[r2SCAN] Zn3BeAl8O16 (P-4m2): volume = 9.1 A^3/atom
[HSE06] MoTeSe (Pbca, #61): volume = 25.5 A^3/atom
[PBE0] Bi₄Ba₃O₁₂ (P4/mmm, #123): volume = 16.2 A^3/atom
[r2SCAN+U] RuFe₃O₆ (R3, #146): volume = 10.4 A^3/atom
[r2SCAN+rVV10] MoWHgSe₄ (P2₁/m, #11): volume = 21.8 A^3/atom
[r2SCAN] TaHgO₃ (P4₁2₁2, #92): volume = 14.9 A^3/atom
[r2SCAN] NaBaBr3 (Cmcm): volume = 32.2 A^3/atom
[r2SCANh] AlInTe₃ (Cc, #9): volume = 34.7 A^3/atom